Simulation summary

Se at the Br position in a sheet of ordered ScOCl<sub>0.5</sub>Br<sub>0.5</sub> (1 out of 4) was studied in DFT (PBEsol) (remark: doubtful), where its E<sub>vac</sub> − E<sub>F</sub> equals 6.69 eV. Within DFT (PBEsol), Ca<sub>3</sub>Mg<sub>3</sub>In<sub>2</sub>Ga(10-10) surface (P-62m) (20.6 Å slab) is found to have an E<sub>vac</sub> − E<sub>F</sub> of 3.21 eV. The (10-11) surface of Ta2Nb5Co6 (R-3m) (4.2 Å film) was studied in r2SCAN meta-GGA, where its E<sub>vac</sub> − E<sub>F</sub> equals 4.21 eV. Ga<sub>2</sub>Al<sub>3</sub>O<sub>8</sub>(100) surface (C2/m) (4.5 Å slab) was studied in DFT (PBEsol), where its E<sub>vac</sub> − E<sub>F</sub> equals 6.51 eV.